First-principles data

compound  symmetry  system  functional  remark  result
CoPtNi4Al8  P2/m  -  MACE-MPA-0 (machine-learned potential)  -  volume 14 Å³ per atom
Ta2RuCo3  R-3m  -  PET-OMat-S (machine-learned potential)  -  formation energy -0.2 eV per atom
tetragonal TiFeGa  I4mm  -  PBEsol  -  magnetic moment 0.3 μB per atom
tetragonal Zr2CoPtCu2Sn2  P-4m2  -  PBEsol  -  elastic constant C33 182.5 GPa; elastic constant C44 64.13 GPa; Poisson's ratio (Hill average) 0.386; longitudinal speed of sound in a polycrystal 4.545 km/s; transverse speed of sound in a polycrystal 1.957 km/s; elastic Debye temperature 260.2 K
TiMnTe4  P-3m1  -  HSE06  -  largest spin moment on one atom 3.793 μB
cubic PtAu  Pm-3m  -  WC  -  volume 16 Å³ per atom
trigonal TiZr3SSe7  P3m1  +3.6% isotropic strain within the (0001) plane  HSE06+D3  -  theoretical band gap 0.9 eV
rhombohedral VNb3Mo3Al  R3  -  MACE-MPA-0 (machine-learned potential)  -  lowest optical phonon at the zone centre (negative if imaginary) 117.8 cm⁻¹
hexagonal Zr3Co2PdAl3  P-62m  -  WC  -  density of states within about 0.2 eV of the Fermi level 0.558 states/eV per atom
tetragonal Pt5AlGe  P4/mmm  -  HSE06  -  elastic constant C33 316.1 GPa; elastic constant C44 102.6 GPa; Poisson's ratio (Hill average) 0.322; longitudinal speed of sound in a polycrystal 4.581 km/s; transverse speed of sound in a polycrystal 2.348 km/s; elastic Debye temperature 314.5 K
hexagonal CaRh3Ge2  P6/mmm  uniaxial strain ∥ [0001]: -2%  HISS  doubtful: differences from other cells or methods may come from unequal k-meshes, smearings or other settings  density of states within about 0.2 eV of the Fermi level 0.247 states/eV per atom
tetragonal MnPtPd2  P4/mmm  -  PET-OMat-S (machine-learned potential)  -  formation energy -0.3 eV per atom
orthorhombic In2W3O12  -  +3% isotropic strain within the (001) plane  DD-RSH-CAM  -  theoretical band gap 8.4 eV
rhombohedral CsOsF6  R-3m  uniaxial strain ∥ [1-100]: +0.5%  rVV10  -  largest spin moment on one atom 2.191 μB
trigonal Ti6O  P-31c  -1% isotropic strain within the (0001) plane  PBEsol+DMFT  -  largest lasting moment of a d shell in the paramagnet 0.114 μB; largest instantaneous moment of a d shell 1.649 μB; mass enhancement of the quasiparticles 1.239
orthorhombic Ba2SrSn3O9  Cmmm  -  LDA  -  theoretical smallest direct gap 1.170 eV